First-principles data

At the HSE06 hybrid DFT level, S_Si in the vicinity of the SiO2/Si(001) interface (4.0 Å into the Si from interface 1) (remark: one site in one model; shallow levels aren't counted) shows an equilibrium charge state at EF = E_VBM of Si of 2 e and a stable charge state at the Si CBM of 0.00 e.
At the HSE06 hybrid DFT level, a Si dangling bond (backed by three Si, a model of the Pb1 centre) with Al in place of the Si near the interface of Si(001)/Si4O5N2 system (1.1 Å into the Si from interface 2) (remark: one site in one model; shallow levels aren't counted) shows an equilibrium charge state at EF = E_VBM of Si of 2 e and a stable charge state at the Si CBM of 0.00 e.
According to HISS, an O vacancy near the interface of ZrO2/SiO2 on Si(001) (0.1 Å into the amorphous SiO2 from interface 3, the second interface of SiO2 with ZrO2, at a site bonded to 3 Zr) (remark: one site in one model; shallow levels aren't counted) has an equilibrium charge state at EF = E_VBM of Si of 1 e and a stable charge state at the Si CBM of 0.00 e.